Simulation summary

crystal; space group; functional; B0 [GPa]
Sr4Sn11MoO16; P1; DFT (r2SCAN); 35
AgC₂S₂O₆F₆; P1̄, triclinic; r²SCAN+rVV10; 17
La3BO3N2; Pnma; DFT (r2SCAN); 133
La₄AuTe₃; Pm3̄m, cubic; r²SCAN+rVV10; 62
FeCoNi₃; Cmcm, orthorhombic; DFT (r2SCAN); 212
V6IrSi; F4132; DFT (r2SCAN); 231
GdNiGa₃Ge; I4mm, tetragonal; DFT (r2SCAN); 91
LiTiNbO₅; Pnma, orthorhombic; DFT (r2SCAN); 135
Hg₂CdSe₂S; Cmc2₁, orthorhombic; r²SCAN+rVV10; 56
Cu₇Au; Fm3̄m, cubic; DFT (r2SCAN); 161
Be₈Al₈MoSi₇N₂₄; P1, triclinic; DFT (r2SCAN); 217
MgSn₂O₅; Cmcm, orthorhombic; DFT (r2SCAN); 153
Mn₃Ga₉Ge; P6₃/mmc, hexagonal; DFT (r2SCAN); 65
MoSi2-type Au₂Al; -; DFT (r2SCAN); 150
In5Sn2Bi5; C2/m; r²SCAN+rVV10; 46
YTi₄N₅; Immm, orthorhombic; DFT (r2SCAN); 255